Computed values

- the reaction CH3OH* → CH3* + OH* on Si-terminated NiSi2(111): rev-vdW-DF2 stretched C-O bond length in the TS geometry (bond breaking) 2.07 Å, rigid-slab imaginary frequency at the first-order saddle point, given as a positive number 384 cm⁻¹, net atomic Bader charges summed over the adsorbate in the transition state -0.48 e, ΔZPE‡ (forward) -0.16 eV
- the reaction CH2C(O)CHC(CH2)O* → CH2CCHC(CH2)O* + O* on Mo(111): rev-vdW-DF2 stretched C-O bond length in the TS geometry (bond breaking) 1.91 Å, rigid-slab imaginary frequency at the first-order saddle point, given as a positive number 420 cm⁻¹, net atomic Bader charges summed over the adsorbate in the transition state -2.20 e, ΔZPE‡ (forward) -0.06 eV
- the reaction HCOO* → HCO* + O* on Rh(111): rev-vdW-DF2 stretched C-O bond length in the TS geometry (bond breaking) 1.78 Å, rigid-slab imaginary frequency at the first-order saddle point, given as a positive number 379 cm⁻¹, net atomic Bader charges summed over the adsorbate in the transition state -0.81 e, ΔZPE‡ (forward) -0.08 eV
- decomposition of chemisorbed or physisorbed HCO to surface-bound CH and O on Co/Si-terminated CoSi<sub>2</sub>(110): rev-vdW-DF2 stretched C-O bond length in the TS geometry (bond breaking) 1.76 Å, rigid-slab imaginary frequency at the first-order saddle point, given as a positive number 360 cm⁻¹, net atomic Bader charges summed over the adsorbate in the transition state -1.95 e, ΔZPE‡ (forward) -0.07 eV
- surface reaction HCO_ads → CH_ads + O_ads on Ir(111) with 7.8 × 10¹⁴ cm⁻² of preadsorbed O, 1.03 nm² cell: rev-vdW-DF2 stretched C-O bond length in the TS geometry (bond breaking) 2.09 Å, rigid-slab imaginary frequency at the first-order saddle point, given as a positive number 468 cm⁻¹, net atomic Bader charges summed over the adsorbate in the transition state -0.71 e, ΔZPE‡ (forward) -0.08 eV
- reaction CH3C(CH2)C(CH2)(CH3)O* → dmbd* + O* on Ru(0001), dmbd: 2,3-dimethylbutadiene: rev-vdW-DF2 stretched C-O bond length in the TS geometry (bond breaking) 1.80 Å, rigid-slab imaginary frequency at the first-order saddle point, given as a positive number 395 cm⁻¹, net atomic Bader charges summed over the adsorbate in the transition state -0.94 e, ΔZPE‡ (forward) -0.02 eV
- the reaction CH2OH* → CH2* + OH* on Si-terminated NbSi2(10-12): rev-vdW-DF2 stretched C-O bond length in the TS geometry (bond breaking) 1.79 Å, rigid-slab imaginary frequency at the first-order saddle point, given as a positive number 322 cm⁻¹, net atomic Bader charges summed over the adsorbate in the transition state -0.77 e, ΔZPE‡ (forward) -0.08 eV
- HCO_ads → CH_ads + O_ads on aluminum-terminated theta-phase CuAl<sub>2</sub>(001): rev-vdW-DF2 stretched C-O bond length in the TS geometry (bond breaking) 1.99 Å, rigid-slab imaginary frequency at the first-order saddle point, given as a positive number 413 cm⁻¹, net atomic Bader charges summed over the adsorbate in the transition state -2.72 e, ΔZPE‡ (forward) -0.06 eV
- the reaction CH2C(O)CHC(O)O* → CH2C(O)CHCO* + O* on Cu(111): rev-vdW-DF2 stretched C-O bond length in the TS geometry (bond breaking) 2.13 Å, rigid-slab imaginary frequency at the first-order saddle point, given as a positive number 243 cm⁻¹, net atomic Bader charges summed over the adsorbate in the transition state -1.39 e, ΔZPE‡ (forward) -0.06 eV
- CH<sub>3</sub>OH* → CH<sub>3</sub>* + OH* on Si-terminated IrSi(011) (b < a < c): rev-vdW-DF2 stretched C-O bond length in the TS geometry (bond breaking) 2.20 Å, rigid-slab imaginary frequency at the first-order saddle point, given as a positive number 350 cm⁻¹, net atomic Bader charges summed over the adsorbate in the transition state -0.51 e, ΔZPE‡ (forward) -0.14 eV
- CH<sub>3</sub>OH(ads) → CH<sub>3</sub>(ads) + OH(ads) on RhSi(011) with Si termination, MnP structure type, axes b < a < c: rev-vdW-DF2 (remark: a structure isn't fully relaxed) stretched C-O bond length in the TS geometry (bond breaking) 2.17 Å, rigid-slab imaginary frequency at the first-order saddle point, given as a positive number 367 cm⁻¹, net atomic Bader charges summed over the adsorbate in the transition state -0.52 e, ΔZPE‡ (forward) -0.14 eV
- CO(ads) → C(ads) + O(ads) on Pt(111): rev-vdW-DF2 stretched C-O bond length in the TS geometry (bond breaking) 1.90 Å, rigid-slab imaginary frequency at the first-order saddle point, given as a positive number 392 cm⁻¹, net atomic Bader charges summed over the adsorbate in the transition state -0.72 e, ΔZPE‡ (forward) -0.05 eV
- the reaction HCO* → CH* + O* on Si-terminated hexagonal MoSi2(10-11): rev-vdW-DF2 stretched C-O bond length in the TS geometry (bond breaking) 2.06 Å, rigid-slab imaginary frequency at the first-order saddle point, given as a positive number 234 cm⁻¹, net atomic Bader charges summed over the adsorbate in the transition state -2.34 e, ΔZPE‡ (forward) -0.05 eV
- splitting of chemisorbed CH<sub>3</sub>C(C)O into adsorbed CH<sub>3</sub>CC and an oxygen adatom on Al-terminated RuAl(100): rev-vdW-DF2 stretched C-O bond length in the TS geometry (bond breaking) 1.80 Å, rigid-slab imaginary frequency at the first-order saddle point, given as a positive number 449 cm⁻¹, net atomic Bader charges summed over the adsorbate in the transition state -2.39 e, ΔZPE‡ (forward) -0.07 eV
- splitting of chemisorbed CH<sub>3</sub>C(CH<sub>3</sub>)O into adsorbed CH<sub>3</sub>CCH<sub>3</sub> and an oxygen adatom on Al-terminated Al<sub>3</sub>Ti(110): rev-vdW-DF2 stretched C-O bond length in the TS geometry (bond breaking) 2.04 Å, rigid-slab imaginary frequency at the first-order saddle point, given as a positive number 140 cm⁻¹, net atomic Bader charges summed over the adsorbate in the transition state -1.78 e, ΔZPE‡ (forward) -0.08 eV
- CO(ads) → C(ads) + O(ads) on Ni(111): rev-vdW-DF2 stretched C-O bond length in the TS geometry (bond breaking) 1.83 Å, rigid-slab imaginary frequency at the first-order saddle point, given as a positive number 515 cm⁻¹, net atomic Bader charges summed over the adsorbate in the transition state -1.05 e, ΔZPE‡ (forward) -0.05 eV
- dissociation of adsorbed HCHO into adsorbed CH<sub>2</sub> and adsorbed O on the Si-terminated (021) surface of C49-TiSi<sub>2</sub> (indexed with a < c < b): rev-vdW-DF2 stretched C-O bond length in the TS geometry (bond breaking) 1.72 Å, rigid-slab imaginary frequency at the first-order saddle point, given as a positive number 493 cm⁻¹, net atomic Bader charges summed over the adsorbate in the transition state -1.57 e, ΔZPE‡ (forward) -0.08 eV
- CH<sub>2</sub>OH(ads) → CH<sub>2</sub>(ads) + OH(ads) on ε-TaN(10-11) (N termination): rev-vdW-DF2 stretched C-O bond length in the TS geometry (bond breaking) 1.94 Å, rigid-slab imaginary frequency at the first-order saddle point, given as a positive number 458 cm⁻¹, net atomic Bader charges summed over the adsorbate in the transition state -0.72 e, ΔZPE‡ (forward) -0.09 eV
- HCHO(a) → CH<sub>2</sub>(a) + O(a) on the Co(0001) facet: rev-vdW-DF2 stretched C-O bond length in the TS geometry (bond breaking) 1.81 Å, rigid-slab imaginary frequency at the first-order saddle point, given as a positive number 532 cm⁻¹, net atomic Bader charges summed over the adsorbate in the transition state -0.97 e, ΔZPE‡ (forward) -0.06 eV
- decomposition of chemisorbed or physisorbed HCHO to surface-bound CH<sub>2</sub> and O on Al/Sc-terminated Al<sub>3</sub>Sc(111): rev-vdW-DF2 stretched C-O bond length in the TS geometry (bond breaking) 1.88 Å, rigid-slab imaginary frequency at the first-order saddle point, given as a positive number 571 cm⁻¹, net atomic Bader charges summed over the adsorbate in the transition state -1.94 e, ΔZPE‡ (forward) -0.08 eV
- CH<sub>2</sub>CCHC(CH<sub>2</sub>)O* ⟶ CH<sub>2</sub>CCHCCH<sub>2</sub>* + O* at the Si-terminated (011) facet of PtSi (lattice constants b < a < c): rev-vdW-DF2 stretched C-O bond length in the TS geometry (bond breaking) 2.10 Å, rigid-slab imaginary frequency at the first-order saddle point, given as a positive number 315 cm⁻¹, net atomic Bader charges summed over the adsorbate in the transition state -2.23 e, ΔZPE‡ (forward) -0.12 eV